DFT results

Within DFT (r2SCAN), NaCl-type iron mononitride (keeping the VN lattice) is found to have a magnetic moment of 1.75 μB/atom.

rhombohedral ordered CdS₀.₂Te₀.₈ in R3m, no. 160 was studied in PET-OMat-S (machine-learned potential), where its volume per atom equals 34.2 Å^3/atom.

A free-standing 2D crystal of ZnPb₂O₃ was studied in DFT-PBE, where its conduction-band effective mass equals 0.46 mₑ.

orthorhombic VMo₄ in Fmmm, no. 69 (-4.5% uniaxial deformation along [100]) was studied in DFT (LDA), where its calculated band gap equals 0.00 eV.

Within PW91, tetragonal tungsten disilicide in I4/mmm, no. 139 is found to have a lowest zone-center optical phonon frequency (negative if imaginary) of 247.7 cm⁻¹.

Within PBE+D3, hexagonal Au₃Ag₃Sb₂ in P6̄m2, no. 187 (remark: doubtful: it includes the strain energy of another functional's geometry) is found to have a formation energy of 0.08 eV/atom.

Within DFT-PBEsol, YIn2AlN4 in I-4m2 is found to have a volume per atom of 12.1 Å^3/atom.

trigonal Zn₂PBr in P3m1, no. 156 was studied in r2SCAN+D3(BJ), where its formation energy equals -0.52 eV/atom.

Within PET-OMat-S+D3(BJ) (machine-learned potential), monoclinic Sc₂GaIn₃N₆ in Cm, no. 8 (-2% equibiaxial strain in (100)) is found to have a volume per atom of 11.5 Å^3/atom.

cubic IrSi₂ in Fm3̄m, no. 225 was studied in DFT-PBEsol (remark: without LO-TO splitting), where its ω_max(Γ) equals 317 cm⁻¹.

monoclinic PbSr₃F₈ in C2/m, no. 12 was studied in PET-MAD-S 1.6 (machine-learned potential), where its lowest zone-center optical phonon frequency (negative if imaginary) equals 63.26 cm⁻¹.

Within HSE06@PBE, rocksalt gallium nitride in Fm3̄m, no. 225 is found to have a calculated band gap of 1.42 eV. In experiments on GaN (P63mc), the band gap is 3.39 eV (bulk).